DFT results

| Compound | Space group | Case | measured | Theory | Result |
|---|---|---|---|---|---|
| delafossite AlCuO2 | R-3m, no. 166 | - | - | the RPA on formation and cohesion (on r²SCAN's orbitals) | ACFDT-RPA formation energy -2.37 eV/atom; RPA cohesive energy 5.22 eV/atom |
| LiBiCl4 | Cmmm | - | - | HSE06 hybrid DFT | theoretical Eg^dir 3.79 eV |
| RbTlGeS3 | C2/m | (20-1) surface | - | r²SCAN+rVV10 | surface formation energy 0.25 J/m² |
| Ni5GeO10B2 | Pmc21, no. 26 | - | - | r²SCAN+U | ΔHf -1.73 eV/atom |
| Pt6MnZr | P4/mmm, no. 123 | - | - | r2SCAN meta-GGA | theoretical energy gap 0.00 eV |
| CrCoO4 | Cmcm, no. 63 | - | - | r²SCAN+U | shear modulus of elasticity 47 GPa; modulus of elasticity 117 GPa |
| NiScSi | Pnma, no. 62 | - | - | r2SCAN meta-GGA | bulk elastic modulus 142 GPa |
| Sc6SiS5 | C2/m | - | - | r2SCAN meta-GGA | ΔHf -1.92 eV/atom |
| TaMo7 | Immm | - | - | r2SCAN meta-GGA | shear modulus of elasticity 121 GPa; modulus of elasticity 314 GPa |
| Sn3MnCs2O8 | R3m, no. 160 | - | - | HSE06 hybrid DFT | theoretical Eg^dir 2.16 eV; density 5.24 g/cm3; signed distance to the hull of all other phases (positive above) -9 meV per atom |
| AlGaZnO4 | Imma, no. 74 | - | - | r2SCAN meta-GGA | density 5.44 g/cm3; signed distance to the hull of all other phases (positive above) 8 meV per atom; crystal binding energy relative to isolated atoms 5.20 eV/atom |
| yttrium gallium garnet (Ga5Y3O12) | - | - | shear modulus = 92 GPa (garnet, single crystal, average from measured elastic constants, Brillouin scattering), Young's modulus = 235 GPa (garnet, single crystal, average from measured elastic constants, Brillouin scattering) | r2SCAN meta-GGA | shear modulus of elasticity 90 GPa; modulus of elasticity 230 GPa |
| GaRhLi2 | F-43m, no. 216 | - | - | a learned potential, quasi-harmonic to first order, on a structure that the potential relaxed and DFT didn't | coefficient of linear thermal expansion parallel to c at 300 K (machine learning force field) 15.2 ppm/K |
| In5AuSr2 (130) | Cmcm, no. 63 | - | - | r2SCAN meta-GGA | WF 3.51 eV |
| Pd3Co4 (001) | I4/mmm, no. 139 | - | - | r2SCAN meta-GGA | WF 4.82 eV |
| O3-ScNaO2 | - | - | - | an optimally tuned hybrid | theoretical energy gap 6.88 eV |